{"formula": "bare W(110)", "case": "surface W atom (bonded to 10 W, and to Cl and Zr of the adsorbate; 0.1 Å above the adsorbate-free surface's top heavy atom; one of 4 alike) beside intact adsorbed ZrCl4, coverage 0.88 per nm²", "xc": "r2SCAN on r2SCAN+rVV10 geometries", "remark": "partly dissociated, with a bond stretched by over 18%", "Bader charge of W (ground state) [e]": 0.09, "Bader charge of W (with the core hole, counting its charge) [e]": -0.50, "range of the initial-state W 4f7/2 shifts over the like atoms (highest less lowest) [eV]": 0.36}